According to MS2, the ytterbium scandium rhodium telluride YbScRh2Te2 [P-4m2, #115] (-0.5% biaxial strain in the (001) plane) has a density of states within about 0.2 eV of the Fermi level of 0.551 states/eV per atom.
At the PBEsol level, the rubidium silver ruthenium fluoride Rb2AgRuF6 [Fm-3m, #225] (remark: doubtful: the average over energy may be far from the value at the Fermi level itself, and can even change the other way) shows a density of states within about 0.2 eV of the Fermi level of 0.830 states/eV per atom.
At the PBEsol level, Co2Ru2GeSi [P4mm] shows a density of states within about 0.2 eV of the Fermi level of 1.109 states/eV per atom, a spin polarisation near the Fermi level of -3.36 % and a largest spin moment on one atom of 0.973 μB.
According to r2SCAN, the hafnium oxide Hf2O [P-3m1, #164] has a density of states within about 0.2 eV of the Fermi level of 0.223 states/eV per atom, a mean Fermi velocity of 6.765 10⁵ m/s, a shear modulus (Hill average) of 114.0 GPa, a Young's modulus (Hill average) of 285.6 GPa, an elastic constant C11 of 344.7 GPa and an elastic constant C12 of 111.4 GPa.
According to PBEsol, the magnesium yttrium telluride Mg3YTe4 [Cmmm, #65] has a density of states within about 0.2 eV of the Fermi level of 0.368 states/eV per atom.
According to r2SCAN, PtNiCu2Al6 intermetallic [P3m1, #156] (-0.5% biaxial strain in the (0001) plane) has a density of states within about 0.2 eV of the Fermi level of 0.183 states/eV per atom, an energy relative to the unstrained cell of 0.691 meV/atom and a mean in-plane stress, positive in tension of -1.500 GPa.
According to optB88-vdW, La4AuAg2In intermetallic [R-3m, #166] has a density of states within about 0.2 eV of the Fermi level of 0.993 states/eV per atom.
According to r2SCAN, the yttrium gallium oxide Y6Ga2O [Fm-3m, #225] has a density of states within about 0.2 eV of the Fermi level of 0.881 states/eV per atom, a shear modulus (Hill average) of 33.07 GPa, a Young's modulus (Hill average) of 85.05 GPa, an elastic constant C11 of 104.1 GPa, an elastic constant C12 of 47.35 GPa and an elastic constant C44 of 36.62 GPa.
According to HSE12, AgCu2Sn4 intermetallic [C2/m, #12] (on the lattice of NiCu2Sn4) has a density of states within about 0.2 eV of the Fermi level of 0.278 states/eV per atom.
At the rMS-RPBEl level, a 2D form of ordered CdSe0.5Te0.5 shows a density of states within about 0.2 eV of the Fermi level of 0.210 states/eV per atom.
According to PBEsol, ordered Hf0.125Zr0.875 [Immm, #71] has a density of states within about 0.2 eV of the Fermi level of 1.079 states/eV per atom.
According to vdW-DF-cx, WAs [Pnma] (on the lattice of WP) has a density of states within about 0.2 eV of the Fermi level of 0.368 states/eV per atom.
At the r2SCAN level, W2MoO6 [P-31m] shows a density of states within about 0.2 eV of the Fermi level of 0.407 states/eV per atom.
At the GW (G0W0@PBE) level, MnRu intermetallic [Pm-3m, #221] shows a density of states within about 0.2 eV of the Fermi level of 0.632 states/eV per atom and a spin polarisation near the Fermi level of 78.23 %.
At the r2SCAN level, the niobium tungsten germanide NbWGe [P4/nmm, #129] shows a density of states within about 0.2 eV of the Fermi level of 0.652 states/eV per atom.
At the LDA level, the gold platinum cobalt germanide AuPt2CoGe2 [P-6m2, #187] shows a density of states within about 0.2 eV of the Fermi level of 0.622 states/eV per atom.
According to LDA, Hf4MgC2As [P-6m2, #187] (-0.8% uniaxial strain along [0001]) has a density of states within about 0.2 eV of the Fermi level of 0.623 states/eV per atom.
At the PBEsol level, BaZnIn6 intermetallic [P4/mmm, #123] shows a density of states within about 0.2 eV of the Fermi level of 0.299 states/eV per atom.
At the HSE06 level, Ir4ZnGa3 intermetallic [R-3m, #166] shows a density of states within about 0.2 eV of the Fermi level of 0.117 states/eV per atom.
According to r2SCAN, Ni2Zn [Immm] has a density of states within about 0.2 eV of the Fermi level of 1.147 states/eV per atom and a mean Fermi velocity of 2.605 10⁵ m/s.
At the AM05 level, Pt4Pd4Ga intermetallic [I4/mmm, #139] (on the lattice of Pt4Ni4Ga) shows a density of states within about 0.2 eV of the Fermi level of 0.845 states/eV per atom.
At the PBEsol level, WMoIrCu [Pmm2] (+2% uniaxial strain along [010], other dimensions held) shows a density of states within about 0.2 eV of the Fermi level of 0.684 states/eV per atom, a mean Fermi velocity of 4.027 10⁵ m/s, an energy relative to the unstrained cell of 9.028 meV/atom and a uniaxial stress, positive in tension of 10.12 GPa.
According to LDA, the lead cadmium tin telluride PbCdSnTe3 [P3m1, #156] (+1.2% biaxial strain in the (0001) plane) has a density of states within about 0.2 eV of the Fermi level of 0.086 states/eV per atom.
At the MGGAC level, the silver sulfide Ag2S3 [Immm, #71] shows a density of states within about 0.2 eV of the Fermi level of 0.320 states/eV per atom.